DFT results

r²SCAN predicts that a neutral Ta vacancy (site 1 of 2) in Ta2WMoC4 in Amm2 (24-atom cell) has an average outward movement of the atoms coordinating the defect site of 0.125 angstrom and a greatest distance moved by any host atom of 0.172 angstrom.